{"formula": "erbium chloride (ErCl3)", "sg": "C2/m, no. 12", "xc": "r2SCAN+rVV10", "mean refractive index change per unit pressure [10⁻³ per GPa]": 54.11, "highest photoelastic stress coefficient [per TPa]": 15.8, "maximum acousto-optic figure of merit M2 for longitudinal waves [10⁻¹⁵ s³/kg]": 85.51, "maximum n⁷p²/(ρv) for Brillouin scattering [10⁻⁹ m² s/kg]": 408.6}
{"formula": "potassium indium telluride (KInTe2)", "sg": "I4/mcm, no. 140", "xc": "r2SCAN+rVV10", "mean refractive index change per unit pressure [10⁻³ per GPa]": 64.81, "highest photoelastic stress coefficient [per TPa]": 46.45, "maximum acousto-optic figure of merit M2 for longitudinal waves [10⁻¹⁵ s³/kg]": 114.84, "maximum n⁷p²/(ρv) for Brillouin scattering [10⁻⁹ m² s/kg]": 2028}
{"formula": "SrBaPH", "sg": "P2_1/c, no. 14", "xc": "r2SCAN+rVV10", "mean refractive index change per unit pressure [10⁻³ per GPa]": 22.95, "highest photoelastic stress coefficient [per TPa]": 16.75, "maximum acousto-optic figure of merit M2 for longitudinal waves [10⁻¹⁵ s³/kg]": 36.31, "maximum n⁷p²/(ρv) for Brillouin scattering [10⁻⁹ m² s/kg]": 1185}
{"formula": "YOI", "sg": "Pnma, no. 62", "xc": "r2SCAN+rVV10", "mean refractive index change per unit pressure [10⁻³ per GPa]": 18.10, "highest photoelastic stress coefficient [per TPa]": 5.21, "maximum acousto-optic figure of merit M2 for longitudinal waves [10⁻¹⁵ s³/kg]": 17.20, "maximum n⁷p²/(ρv) for Brillouin scattering [10⁻⁹ m² s/kg]": 317}